| crystal | symmetry | system | functional | remark | result | observed |
|---|---|---|---|---|---|---|
| GeZrO3 | Amm2 | on the lattice of GeSnO3 | HSE06@PBE | - | calculated direct gap E_g,dir 4.169 eV | - |
| Ti2TaNbN4 | P2/m | +3.6% shear strain between [001] and [010] | PBE | - | nearest-neighbor distance averaged over all atoms 2.130 Å; shortest center-to-vertex distance in the Ti coordination polyhedron 2.103 Å; maximum first-shell bond length around titanium 2.169 Å | - |
| Mn2CoNi | P4/mmm | - | PBE | - | volume per atom 12.1 Å3/atom | - |
| B3Al2Sb5 | C2 | - | TPSS | - | hole eff. mass (directional harmonic avg.) 0.182 m₀ | - |
| Cr4B6O15 | P1 | - | r2SCAN | - | maximum spin magnetic moment on a single atom 2.860 μB | - |
| FePb2TaO6 | Fm-3m | - | PBEsol | - | crystal density 9.776 g/cm^3; nearest-neighbor distance averaged over all atoms 2.153 Å; a-axis lattice constant 7.977 Å; mean bond length between the Fe site and its 6 nearest neighbours 2.005 Å | - |
| Bi3SbSe6 | - | sheet, -1% uniaxial strain in its plane, at right angles to a shortest lattice vector | rSCAN | doubtful | valence band maximum below the vacuum level 6.02 eV | - |
| YAlPAs | R3m | on the lattice of InAlPAs | GW (G0W0 from PBE) | - | calculated direct gap E_g,dir 2.314 eV | - |
| InNaO | P4/mmm | - | rSCAN | - | average DOS within approximately ±0.2 eV of the Fermi level 0.203 states/eV per atom; Fermi-surface average of v_F 5.807 10⁵ m/s | - |
| WPtS4 | P2/m | - | r²SCAN+rVV10 | - | volume per atom 19.1 Å3/atom | - |
| barium diiodide (BaI2) | P-62m | - | r²SCAN+D3(BJ) | - | a-axis lattice constant 9.167 Å; c lattice constant 5.162 Å; crystal density 5.187 g/cm^3; nearest-neighbor distance averaged over all atoms 3.554 Å; shortest interatomic distance involving Ba 3.459 Å | a = 9.147, c = 5.173 Å (anti-Fe2P type, powder, high-pressure form); BaI2 (C23, Pnma): density 5.15 g/cm³ |
| Mg | Im-3m | - | MEAM (force field) | - | bulk modulus 38 GPa | Mg (P63/mmc): bulk modulus 36.9 GPa (extrapolated to 0 K) |